Computed values

When the reaction CNH2* → CNH* + H* on Si/Ti-terminated C54-TiSi2(131) (axes a < b < c) is calculated with harmonic transition-state theory on rev-vdW-DF2 (remark: this method missed its lab check on barriers), the log10 of the forward rate constant in s⁻¹ (200 °C) is 1.7, the log10 of the forward rate constant in s⁻¹ (300 °C) is 3.7, the log10 of the forward rate constant in s⁻¹ (400 °C) is 5.2 and the log10 of the backward rate constant in s⁻¹ (300 °C, per site at unit coverages) is 3.9.

We ran HSE06 on r2SCAN geometries on an O atom (bonded to 1 In and 3 Ga; 3.72 Å from the defect) at interstitial H (charge +1; as a hydroxyl; nearest metals Ga at 2.4 Å, Zn at 2.5 Å, Zn at 2.6 Å, In at 2.9 Å and Zn at 2.9 Å) in amorphous InGaZnO<sub>4</sub> cooled from the melt at 270 K/ps (remark: such values missed their lab check; a learned potential made the glass; includes a lasting rearrangement of the glass) and found that its quadrupole coupling C_Q of ¹⁷O is -2.80 MHz.

When an isolated neutral Ti–Y atom pair (energies in the center-of-mass system, classical scattering by the repulsive branch of the lowest state identified) is calculated with scalar-relativistic MP2 (remark: not checked against measurements; less sure, as one determinant describes the pair poorly; far from CCSD(T), as second order isn't enough), the momentum-transfer cross section (at 100 eV) is 3.97 Å², the momentum-transfer cross section (at 300 eV) is 2.47 Å², the momentum-transfer cross section (at 1000 eV) is 1.30 Å² and the momentum-transfer cross section (at 3000 eV) is 0.637 Å².

When the aqueous cleavage of the Ge-Ge bond of Ge(GeH3)(OH)2-GeH3 (a cluster model of germanium) by F⁻ with NH4⁺ (3 further explicit waters, etchant at 1 mol/L, its parts already together, associative path) is calculated with LC-ωPBE-D3(BJ)/SMD//B3LYP-D4 (remark: this method missed its lab check), the Gibbs energy of the product complex relative to the separated reactants (25 °C) is 34.2 kJ/mol.

We ran DFT-r2SCAN on a Ga atom (bonded to 5 O; 3.20 Å from the defect) at an O vacancy (charge 0; the missing O was bonded to 1 In and 2 Ga; nearest metals Ga at 1.6 Å, Ga at 1.6 Å, In at 2.7 Å, Ga at 3.2 Å and Zn at 3.3 Å) in a-In–Ga–Zn–O with cation ratio In:Ga:Zn = 2:1:2 (remark: such values missed their lab check; a learned potential made the glass) and found that its quadrupole coupling C_Q of ⁷¹Ga is 13.1 MHz and its field-gradient asymmetry η is 0.20.

When a Ga atom (bonded to 4 O at 1.80 to 1.89 Å; 6.4 Å into the amorphous InGaZnO4 from the interface) in a stack of bilayer model 2 of a-SiO<sub>2</sub> on top of a-InGaZnO<sub>4</sub> is calculated with PBEsol ΔSCF on HSE06 geometries (remark: atoms' shifts narrowly missed their lab check; one small model of the interface), the core-level Ga 2p binding-energy shift (relative to the mean line inside the amorphous InGaZnO4) is -0.01 eV, the initial-state part of the Ga 2p shift (relative to the mean line inside the amorphous InGaZnO4) is 0.04 eV and the final-state (screening) part of the Ga 2p shift (relative to the mean line inside the amorphous InGaZnO4) is -0.05 eV.

When a C atom (bonded to H, C and N; one of 2 alike) of intact adsorbed 1,3-dimethylimidazol-2-ylidene on Si<sub>0.5</sub>Ge<sub>0.5</sub>(100)-(2×1) with the dangling bond of every dimer atom saturated by one H (areal coverage of 0.82 per square nanometer) is calculated with HSE06 ΔSCF on r2SCAN+rVV10 geometries (remark: one random arrangement of the alloy; at best metastable, as a reacted form is lower; a bond of the surface opens; less sure, as electrons probably drifted into a level that the hole pulls down), the core-level C 1s binding energy (from the vacuum level of the adsorbate-free surface, calibrated to one measured line) is 291.75 eV.

We ran LAK on r2SCAN geometries on the metal with the most spin at an O vacancy holding one H (charge 0; with one electron trapped on metals) in a-In–Ga–Zn–O with cation ratio In:Ga:Zn = 1:1:2 (remark: not checked against measurements; a learned potential made the glass; the isotropic part lacks core polarization; such forms are almost never the stable ones; most sites may ionize in a larger cell) and found that its isotropic ¹¹⁵In hyperfine coupling (mean over 9 sites where that is In) is 4050 MHz, its isotropic ¹¹⁵In hyperfine coupling (lowest of 9 sites where that is In) is 1980 MHz, its isotropic ¹¹⁵In hyperfine coupling (highest of 9 sites where that is In) is 6236 MHz and its scatter (1σ) of the isotropic ¹¹⁵In hyperfine coupling (over 9 sites where that is In) is 1637 MHz.

When cleavage through a sheet of interstitial H in the (0001) plane of cobalt in #194 (4.78 H atoms/nm² (1 per 4 primitive surface cells), charge-neutral supercell, cleaved between atomic layers 1.98 Å apart) is calculated with r2SCAN on rescaled PBEsol geometries, the change in the relaxed work of separation per H atom (its segregation energy from the crystal to the new surface, negative if it embrittles) is -0.68 eV and the relative change in the relaxed work of separation (from the pure crystal's) is -11.8 %.

When a selenium substitutional in silicon (charge +1, spin 1/2, about Td symmetry, nucleus: Si with 4 Si at 2.35 to 2.36 Å, 3.71 Å from the atom with the most spin, mean of 12 alike) is calculated with DFT-HSE06, the net spin on the atom (in its Voronoi cell) is 0.009 electrons, the net s spin on the atom (in its PAW sphere) is 0.001 electrons, the net p spin on the atom (in its PAW sphere) is 0.001 electrons and the net d spin on the atom (in its PAW sphere) is 0.001 electrons.

When the gas-phase reaction Zn(vinyl)2 → Zn(vinyl) + vinyl is calculated with a collision-limit estimate on CCSD(T)//PBE0-D3(BJ) (remark: not checked against measurements), the log10 of an upper bound on the high-pressure rate constant in s⁻¹ (200 °C) is -20.2, the log10 of an upper bound on the high-pressure rate constant in s⁻¹ (300 °C) is -13.4 and the log10 of an upper bound on the high-pressure rate constant in s⁻¹ (400 °C) is -8.6.

When In on Be's site in wurtzite BeO in P63mc (charge +1, no free-carrier scattering, 1e20 defects/cm³, averaged over directions) is calculated with r2SCAN + T-matrix and Boltzmann transport (remark: this method missed its lab check on dopants that give free carriers; the defect's scattering is probably a little low), the lattice thermal conductivity at 300 K (free paths limited by boundaries to 20 nm) is 43.1 W/(m K), the lattice thermal conductivity at 300 K (free paths limited by boundaries to 100 nm) is 88.8 W/(m K) and the lattice thermal conductivity at 300 K (free paths limited by boundaries to 1000 nm) is 126 W/(m K).

When tetrakis(dimethylamido)hafnium adsorbed on a full inhibitor layer of butanal (bound by butanal → C4H7O* + ½ H2; 5.9 per nm²), less one molecule per cell, on bare Mo(110) (1.54 nm² cell) is calculated with r2SCAN+rVV10 (remark: not checked against measurements), the molecular adsorption energy (negative if bound) is -0.77 eV.

We ran rev-vdW-DF2//r2SCAN+rVV10 on the reaction N-H* + Ru(tmm)(CO)3 → N-Ru(CO)3(tmm·H)* (Ru(tmm)(CO)3 = tricarbonyl(trimethylenemethane)ruthenium) at a full inhibitor layer of butylamine (bound by BuNH2 → C4H11N*; 1.7 per nm²) on amorphous Si3N4 with 4.3 NH2 and 4.3 NH per nm² (1.16 nm² cell) (remark: not checked against measurements; a higher saddle may lie on the way; an unconfirmed saddle; its edge-sharing tetrahedra may be unusually reactive; one patch of a glass that a learned potential made; the slab has a lower form) and found that its transition-state energy (relative to the separated reactants) is 0.61 eV, its activation barrier (from the adsorbed state) is 1.29 eV and its shift of the transition-state energy by the inhibitor (inhibited less uninhibited surface, each at its best site) is 0.23 eV.

When the gas-phase electron-impact dissociative ionization InOI + e⁻ → O⁺ + InI + 2e⁻ is calculated with B2GP-PLYP-D3(BJ)//ωB97X-D3(BJ) (remark: not checked against measurements), the thermochemical threshold energy at 0 K is 16.01 eV.

We ran LC-ωPBE-D3(BJ)/SMD//B3LYP-D4 with no outer waters and a literature proton hydration energy on the aqueous half-reaction [IrCl5(H2O)]⁻ + e⁻ ⇌ [IrCl5(H2O)]²⁻ (remark: the same calculation in ωB97M-V/SMD missed its lab check; the method's mean absolute error on like measurements is 0.44 V) and found that its standard reduction potential vs SHE is 1.01 V.

When a free-standing 2.9 nm thick (100) film of copper dialuminide in #140 (29 atomic planes thick, aluminum outermost on each side, initially 1.09 Å from the aluminum plane beneath, conduction along [001] at 300 K) is calculated with PBEsol on rescaled r2SCAN geometries (remark: not checked against measurements), the ballistic conductance per width is 34.1 G₀/nm, the ballistic conductance per cross-sectional area is 0.910 ×10¹⁵ S/m², the ratio to the bulk's ballistic conductance per area is 0.796 and the ratio to the bulk's conductivity (at the same constant relaxation time) is 0.653.

We ran DFT-HSE06 on a Ge dangling bond (backed by two Ge and one O) with P in place of the Ge near the interface of SiO2 on Ge(001) (0.6 Å on the germanium side of interface no. 1) (remark: one site in one model; not checked against measurements) and found that its passivation reaction energy (negative if exothermic) exchanging atoms with black P and Ge (Fermi level at mid-gap of Ge) is -0.50 eV.

When the gas-phase ion-pair formation e⁻ + NH2Br → NHBr⁺ + H⁻ + e⁻ is calculated with B2GP-PLYP-D3(BJ)//ωB97X-D3(BJ) (remark: not checked against measurements; a ground state's spin is unsure), the thermochemical threshold energy at 0 K is 13.51 eV.

When the surface reaction RhO(hfac)(ads) → RhO(ads) + hfac(ads) on Rh(211) (hfac: hexafluoroacetylacetonate) is calculated with rev-vdW-DF2 (remark: this method puts whole depositions too far uphill), the reaction energy (each species adsorbed separately) is -0.13 eV.

When the gas-phase dissociative ionization e⁻ + SeCl(SMe) → Se(SMe)⁺ + Cl + 2 e⁻ is calculated with ωB97M-V//ωB97X-D3(BJ) (remark: not checked against measurements), the thermochemical threshold energy at 0 K is 10.88 eV.

When Pca2₁ Hf<sub>0.5</sub>Zr<sub>0.5</sub>O<sub>2</sub> with 6.25% Sc on cation sites, compensated by vacancies on 1.56% of O sites ((111) film under +1% biaxial strain, one quasirandom Hf<sub>15</sub>Zr<sub>15</sub>Sc<sub>2</sub>O<sub>63</sub> supercell, lowest of the unconstrained polarization-reversal paths found, 32 f.u. reversed) is calculated with DFT (LDA) (remark: not checked against measurements), the switching barrier is 37.2 meV per formula unit.

When antisite aluminum on the rhodium sublattice in rhodium aluminide in #221 is calculated with PBEsol + dilute-defect thermodynamics with r2SCAN vibrations (remark: not checked against measurements), the log10 of the equilibrium concentration per lattice site at 400 °C (stoichiometric crystal) is -22.7, the log10 of the equilibrium concentration per lattice site at 400 °C (0.2 at.% excess Al) is -10.7 and the log10 of the equilibrium concentration per lattice site at 400 °C (0.2 at.% excess Rh) is -34.5.

We ran r2SCAN + T-matrix and Boltzmann transport on a tin atom occupying a magnesium lattice site in magnesium oxide (defect charge +2, conc. 1E20 cm-3, temp. 300 K, relaxation-time approx., w/o free-carrier scattering) (remark: this method missed its lab check on dopants that give free carriers; the defect's scattering is probably a little low) and found that its phonon frequency (below which 50% of the heat is carried) is 6.4 THz and its phonon mean free path (below which 50% of the heat is carried) is 24 nm.